| crystal | system | theory | remark | vacuum level shift relative to the unmodified surface, referenced to the electrostatic potential deep in the slab [eV] |
|---|---|---|---|---|
| fluorine-modified amorphous HfO2 (bare starting surface, 5.0 substitutions/nm², each replacing one O with 2 F) | 1.20 nm² surface cell | rev-vdW-DF2//r2SCAN+rVV10 | a rebuilt layer, which a real surface needn't reach; one patch of a glass that a learned potential made | 0.74 |
| H-terminated Si(111) (one H per top Si atom) with 3.5 HF per nm² adsorbed | 1.15 nm² surface cell | RPBE//r2SCAN+rVV10 | a rebuilt layer, which a real surface needn't reach; r2SCAN+rVV10 missed its lab check on level shifts | 0.47 |
| hydroxylated (101) surface of α-cristobalite SiO2, initially with 4.9 single silanol groups nm⁻², after adsorbing 3.7 HF nm⁻² | 1.63 nm² surface cell | RPBE//r2SCAN+rVV10 | - | 0.55 |
| HCl-treated amorphous Al2O3 (bare before treatment, 7.2 HCl/nm² adsorbed) | 1.11 nm² surface cell | rev-vdW-DF2//r2SCAN+rVV10 | a rebuilt layer, which a real surface needn't reach; one patch of a glass that a learned potential made | 1.90 |